Computed values

At the DFT (PBEsol) level, tetragonal MnFe4N5 (I-4) shows a calculated density of 6.34 g/cm^3, an energy relative to competing phases of 2 meV/atom and a density of states at the Fermi energy of 0.79 per eV per atom.
At the r2SCAN meta-GGA level, rhombohedral Ba3V2O8 (barium orthovanadate) (R-3m) shows a net magnetic moment μ of 0.00 μB/atom.
At the r2SCAN+rVV10 level, monoclinic Y2ZnNiSe5 (Pm) shows a calculated density of 5.34 g/cm^3, an energy relative to competing phases of 103 meV/atom and a cohesive energy per atom of 4.58 eV per atom.
According to r2SCAN+rVV10, orthorhombic TaNF2 (Pbca) has a cell volume per atom of 12.1 A^3/atom.
At the r2SCAN+rVV10 level, tetragonal ZnMnSn2N4 (I-4) shows a maximum local magnetic moment of 3.88 μ_B, a magnetization of 0.00 T and an energy of the lowest non-ferromagnetic order relative to the ferromagnetic state of -17 meV per magnetic atom.
According to r2SCAN+rVV10, monoclinic MoNSeO7 (P21/c) has a calculated density of 3.49 g/cm^3, an energy relative to competing phases of 27 meV/atom and a cohesive energy per atom of 4.45 eV per atom.
At the r2SCAN meta-GGA level, Ca3Sc (P4/nmm) shows a ΔEf of 0.04 eV per atom.
According to HSE06 hybrid DFT, Bi2Pa2NpHfO12 (C2/m) (remark: the magnetic order is undecided) has a maximum local magnetic moment of 2.66 μ_B, a magnetization of 0.00 T and an energy of the lowest non-ferromagnetic order relative to the ferromagnetic state of 0.0 meV per magnetic atom.
According to r2SCAN meta-GGA, monoclinic Li3ScNi2 (Pm) has a ΔEf of -0.14 eV per atom.
At the r2SCAN meta-GGA level, tetragonal MnPdZn (P4/mmm) shows a maximum local magnetic moment of 4.03 μ_B, a magnetization of 0.00 T, a magnitude of the spin polarization at the Fermi level of 0.00 % and an energy of the lowest non-ferromagnetic order relative to the ferromagnetic state of -21 meV per magnetic atom.
At the PBEsol+DMFT at 600 K with U = 4 eV and a fixed double counting level, tetragonal Co4Ni (I4/m) (u: 4.0, double counting: fixed, bands: pbesol, kelvin: 600) shows a minimum of the magnetic-ion character at the VBM and at the CBM (DMFT, 0 if gapless or if the gap is set by a wide band) of 0.00 %.
According to r2SCAN meta-GGA, monoclinic Cs5KAsI3 (P21/m) has a theoretical energy gap of 0.35 eV.
At the r2SCAN meta-GGA level, the tetragonal Cs12Ag2S5 (105) surface (I4/mmm) (remark: perhaps lowered by a distortion) shows a surface energy σ of 0.14 J/m2.
According to r2SCAN meta-GGA, cubic GaPO4 (gallium phosphate) (P-43m) has a G of 70 GPa and a Young's modulus (Y) of 192 GPa.
At the r2SCAN+rVV10 level, tetragonal BeGe2P2 (I-4m2) shows a cell volume per atom of 18.4 A^3/atom.
At the r2SCAN meta-GGA level, tetragonal Ba3Mn2Sc2Si2O5 (I4/mmm) (remark: the magnetic order is undecided) shows a maximum local magnetic moment of 3.37 μ_B, a magnetization of 0.30 T, a magnitude of the spin polarization at the Fermi level of 26 % and an energy of the lowest non-ferromagnetic order relative to the ferromagnetic state of 0.0 meV per magnetic atom.
At the diffusion Monte Carlo on cohesion (with LDA's fixed nodes) level, monoclinic C6Te2F12 (P21/c) shows a DMC atomization energy per atom of 4.29 eV per atom.
According to r2SCAN+DMFT at 600 K, tetragonal Rh3V2O10 (P42/mnm) (double counting: following, bands: r2scan, kelvin: 600) has a minimum of the magnetic-ion character at the VBM and at the CBM (DMFT, 0 if gapless or if the gap is set by a wide band) of 0.00 %.
At the r2SCAN+U level, tetragonal NiScRhO5 (I4/mmm) shows a net magnetic moment μ of 0.12 μB/atom.
At the r2SCAN meta-GGA level, the hexagonal Y2NiAs2 (10-14) surface (P63/mmc) (spin polarization neglected) shows a workfunction of 3.48 eV.
According to r2SCAN meta-GGA, monoclinic ZnHfN (Pc) has a calculated density of 11.10 g/cm^3, an energy relative to competing phases of 59 meV/atom, a cohesive energy per atom of 5.43 eV per atom and a density of states at the Fermi energy of 0.19 per eV per atom.
According to r2SCAN+rVV10, tetragonal MgNi2Bi (P-4) has a calculated density of 8.61 g/cm^3, an energy relative to competing phases of 158 meV/atom, a cohesive energy per atom of 3.54 eV per atom and a density of states at the Fermi energy of 0.55 per eV per atom.
According to GW (G0W0@r2SCAN), tetragonal CsHgF2 (P4/mmm) has a theoretical energy gap of 4.52 eV.
According to r2SCAN meta-GGA, rhombohedral Nb5Al2C3 (R-3m) has a calculated density of 6.63 g/cm^3, an energy relative to competing phases of 1 meV/atom, a cohesive energy per atom of 6.84 eV per atom and a density of states at the Fermi energy of 0.29 per eV per atom.
According to r2SCAN+rVV10, triclinic Bi4O5S (P-1) has a ΔEf of -1.19 eV per atom.
According to r2SCAN+U, monoclinic Zn2Ni2O5 (C2/m) has a net magnetic moment μ of 0.00 μB/atom.
At the r2SCAN meta-GGA level, monoclinic CuIr2O5 (C2/c) shows a cell volume per atom of 10.8 A^3/atom.
According to r2SCAN meta-GGA, hexagonal NbMn2Rh3 (P-6m2) has a net magnetic moment μ of 0.00 μB/atom.
At the r2SCAN meta-GGA level, monoclinic Mg2Ga2O5 (P2/m) shows a cell volume per atom of 9.9 A^3/atom.
According to r2SCAN+U, hexagonal Cu3FeGa2Rh2O9 (P-6m2) has a calculated density of 6.36 g/cm^3 and an energy relative to competing phases of 46 meV/atom.
According to r2SCAN meta-GGA, tetragonal Mn2RhO6 (P42/mnm) has a maximum local magnetic moment of 2.38 μ_B, a magnetization of 0.00 T and an energy of the lowest non-ferromagnetic order relative to the ferromagnetic state of -39 meV per magnetic atom.
According to r2SCAN+rVV10, full-Heusler Ba2HgSn has a ΔEf of -0.77 eV per atom.